Formula; Space group; Case; Theory; Remark; Result; lab value
Mg6Y2Zr(11-20) slab; P6/mmm, No. 191; thickness t = 8.9 Å; DFT (LDA); -; density of states within about 0.2 eV of the Fermi level 1.236 states/eV per atom; -
BaGeZn(11-20) slab; P6_3/mmc, No. 194; thickness t = 4.4 Å; DFT-PBEsol; -; surface energy 0.74 J/m2; -
Ge2Mg2SrZn2; R-3m, No. 166; Sb-for-Ge substitution (SbGe), site fraction 1/8; DFT-PBEsol; -; substitution energy 0.16 eV; -
K2CuPbN6O12; Fmmm; neutral N vacancy, 44-atom cell, from the pure elements; DFT-r2SCAN; doubtful: this method may have relaxed the cell to another structure than the given one; formation energy 1.16 eV; -
sphalerite zinc selenide; -; Sc-for-Zn substitution (ScZn), site fraction 1/16; DFT-HSE06; doubtful: the moment doesn't fit the electron count, so bands are partly filled on this k-mesh; "theoretical widest gap near the Fermi level 2.477 eV; theoretical gap between filled and empty levels 0.000 eV; net spin moment of the cell 0.750 μB; largest spin moment on one atom 0.521 μB"; undoped ZnSe (zincblende, F-43m): band gap = 2.7 eV (298 K)
AlPt7; Fm-3m, No. 225; -; PBEsol+SOC; -; density of states within about 0.4 eV of the Fermi level 0.929 states/eV per atom; -
Cu6GaIn; P-6m2, No. 187; neutral In-on-Cu antisite defect (InCu) (site 2 of 2), pure-element reservoirs, 24-atom supercell; MACE-MPA-0 (machine-learned potential); -; formation energy 0.78 eV; -
AsGa3InP3; R3m, No. 160; Si-for-As substitution (SiAs), site fraction 1/4; r2SCAN+rVV10; doubtful: the moment doesn't fit the electron count, so bands are partly filled on this k-mesh; "net spin moment of the cell 0.556 μB; largest spin moment on one atom 0.116 μB"; -
PS3Tl(110) slab; Immm, No. 71; thickness t = 5.1 Å; DFT-PBEsol; -; electron affinity 3.89 eV; -
H5K3Mn; I4/mcm, No. 140; -; LAK; not the ground state; largest spin moment on one atom 4.313 μB; -
PdTa5; P4/mmm, No. 123; neutral He interstitial (He_i), periodic cell with 24 atoms; r2SCAN+SOC; -; density of states within about 0.4 eV of the Fermi level 0.877 states/eV per atom; -
CCoZr(10-10) slab; P-62m, No. 189; thickness t = 20.6 Å; HSE12s; doubtful; work function 2.94 eV; -
LaYSc6; P-6m2; Zr substituting for Sc (site 2 of 2), 8.33% Zr; DFT-HSE06; -; density of states within about 0.4 eV of the Fermi level 1.272 states/eV per atom; -
BeP2Rb4; -; film with its surfaces parallel to the (11-20) planes, around 9 Å in thickness, indices relative to the ordered structure's axes; DFT-r2SCAN; -; theoretical smallest direct gap 0.636 eV; -
fluorite neptunium dioxide(111) slab; -; thickness t = 12.3 Å; HSEsol; -; largest spin moment on one atom 2.656 μB; -
BaMgAu2Ga; I-4m2; (100) surface, 4.4 Å film; DFT-r2SCAN; -; "mean distance to the nearest neighbour 2.716 Å; distance between the film's outermost nuclei 3.152 Å; shortest distance between two atoms 2.538 Å"; -